Computed values

compound; space group; system; functional; remark; result
Hf₃ZrO₈; P1̄; point defect Mn_Hf, Wyckoff site 2i, x = 0.22, y = 0.21, z = 0.98; r2SCAN with HSE06 band edges; further charges may be stable; "transition level above valence band (-1/-2) 3.10 eV; transition level below conduction band (-1/-2) 2.42 eV"
wurtzite-stannite Cu₂HgGeS₄; Pmn2₁; point defect Cr_Cu; DD-RSH-CAM; -; "transition level above valence band (+1/0) 1.57 eV; transition level below conduction band (+1/0) 0.02 eV"